Pb₉TiO₁₁ [P4] by r²SCAN+rVV10 → net magnetic moment μ 0.00 μB/atom
GdCoRuGe₂ [I4̄m2] by r2SCAN meta-GGA (remark: the magnetic order is undecided) → net magnetic moment μ 1.45 μB/atom
NiIrSi [F4̄3m] by r2SCAN meta-GGA → net magnetic moment μ 0.00 μB/atom
BaLu₂Te₄ [Pnma] by GGA-PBEsol → net magnetic moment μ 0.00 μB/atom
YNi₃ [R3̄m] by r2SCAN meta-GGA → net magnetic moment μ 0.17 μB/atom; vs expt.: saturation moment per atom 0.03 μB (magnetic measurement)
Sr2CaTi3O9 [P4/mmm] by r2SCAN meta-GGA → net magnetic moment μ 0.00 μB/atom
Ag2HgGeO4 [Fmm2] by r2SCAN meta-GGA → net magnetic moment μ 0.00 μB/atom
LiNbO3-type FeInO₃ by r²SCAN+U → net magnetic moment μ 0.00 μB/atom
CdCr₂SeS₃ [Imm2] by r2SCAN meta-GGA → net magnetic moment μ 0.86 μB/atom
Fe3Co4Ga [P4/mmm] by GGA-PBEsol → net magnetic moment μ 1.76 μB/atom
thorium(IV) nitride [R3̄m] by r2SCAN meta-GGA → net magnetic moment μ 0.00 μB/atom
MnRh [Pm3̄m] by r2SCAN meta-GGA (remark: the magnetic order is undecided) → net magnetic moment μ 0.00 μB/atom
Nb5Ga3 [I4/mcm] by GGA-PBEsol → net magnetic moment μ 0.00 μB/atom
Mn₃Sb [P6₃/mmc] by r2SCAN meta-GGA → net magnetic moment μ 0.00 μB/atom
silver copper sulfide [Cmcm] by r²SCAN+rVV10 → net magnetic moment μ 0.00 μB/atom
Sr₄PbO₆ [R3̄c] by r²SCANh → net magnetic moment μ 0.00 μB/atom